Computed values

| Compound | Space group | System | Functional | Remark | Result |
|---|---|---|---|---|---|
| 2H-TaS<sub>2</sub> | - | -1.5% equibiaxial strain in (0001) | r²SCAN+D3(BJ) | - | lowest optical phonon at the zone centre (negative if imaginary) 26.10 cm⁻¹ |
| Pb<sub>4</sub>SSe<sub>2</sub>Te | P4/mmm | +1% biaxial strain in (001), no Poisson relaxation | r²SCAN | - | lowest optical phonon at the zone centre (negative if imaginary) -79.96 cm⁻¹ |
| In<sub>3</sub>Ga<sub>2</sub>Al<sub>2</sub>Sb<sub>7</sub> | I-4m2 | - | GGA-PBEsol | - | lowest optical phonon at the zone centre (negative if imaginary) 29.67 cm⁻¹ |
| Mn<sub>2</sub>Ge | P6<sub>3</sub>/mmc | - | HSE12 | doubtful | lowest optical phonon at the zone centre (negative if imaginary) 71.45 cm⁻¹ |
| W<sub>2</sub>InGaO<sub>8</sub> | Imm2 | - | r²SCAN | - | lowest optical phonon at the zone centre (negative if imaginary) 88.94 cm⁻¹ |
| MgZn<sub>2</sub>In<sub>2</sub>O<sub>6</sub> | R3m | - | GGA-PBEsol | - | lowest optical phonon at the zone centre (negative if imaginary) 54.56 cm⁻¹ |
| Sn8CSi | I-4 | - | GGA-PBEsol | - | lowest optical phonon at the zone centre (negative if imaginary) 47.96 cm⁻¹ |
| MgZn<sub>4</sub>SSe<sub>4</sub> | I-4m2 | +2% uniaxial strain parallel to [001] | r²SCAN | - | lowest optical phonon at the zone centre (negative if imaginary) 49.43 cm⁻¹ |
| CuZnAs | P6<sub>3</sub>mc | +0.8% equibiaxial strain in (11-20) | HSE | - | lowest optical phonon at the zone centre (negative if imaginary) 39.06 cm⁻¹ |
| half-Heusler NbIrGe | F-43m | - | GGA-PBEsol | - | lowest optical phonon at the zone centre (negative if imaginary) 200.0 cm⁻¹; birefringence (extraordinary less ordinary index) 0.000 |
| β-InSe | P63/mmc | +1% uniaxial strain along [1-100] | r²SCAN+D3(BJ) | - | lowest optical phonon at the zone centre (negative if imaginary) 16.38 cm⁻¹ |
| 2H-SnS<sub>2</sub> | P-3m1 | - | HSE06+D3 | - | lowest optical phonon at the zone centre (negative if imaginary) 206.1 cm⁻¹ |
| Pb<sub>2</sub>CdS<sub>2</sub>Se | Cm | - | GGA-PBEsol | - | lowest optical phonon at the zone centre (negative if imaginary) 34.76 cm⁻¹ |
| RuAl7 | P2/m | - | HSE | - | lowest optical phonon at the zone centre (negative if imaginary) 99.72 cm⁻¹ |
| ZrTiPt<sub>2</sub>Si<sub>2</sub> | P-4m2 | -4.5% biaxial strain in (001), no Poisson relaxation | GGA-PBEsol | - | lowest optical phonon at the zone centre (negative if imaginary) 114.2 cm⁻¹ |
| Rb2AsOF5 | I4mm | - | r²SCAN | - | lowest optical phonon at the zone centre (negative if imaginary) 60.44 cm⁻¹; mean electronic relative permittivity 2.043; long-wavelength refractive index (mean over directions) 1.429; birefringence (extraordinary less ordinary index) 0.013 |